Simulation summary

Q: What does r²SCAN+rVV10 give for a single Al adatom at a B step (with a triangular microfacet) of Ir(111) (remark: the program warned about an electronic state)?
A: The energy at the step's foot relative to the terrace is -0.963 eV.

Q: What does r²SCAN+rVV10 give for an isolated Pt atom adsorbed at the B-type ledge of Mg(0001) (triangular microfacet geometry) (remark: the adatom is metastable, as it's lower once it enters or rearranges the surface)?
A: The energy at the step's foot relative to the terrace is -1.135 eV.

Task: estimate the r²SCAN+rVV10 result for an isolated Rh adatom at the A-type step (square microfacet) of Al(111) (remark: the adatom is metastable, as it's lower once it enters or rearranges the surface).
Answer: energy at the step's foot relative to the terrace -1.270 eV

Task: estimate the PBEsol result for an isolated In adatom at the A-type step (square microfacet) of Pt(111).
Answer: energy at the step's foot relative to the terrace -0.825 eV

Task: estimate the RPBE result for an isolated Co atom adsorbed at the B-type ledge of Pd(111) (triangular microfacet geometry) (remark: the adatom is metastable, as it's lower once it enters or rearranges the surface; the slab's magnetism may be an artefact).
Answer: energy at the step's foot relative to the terrace -0.702 eV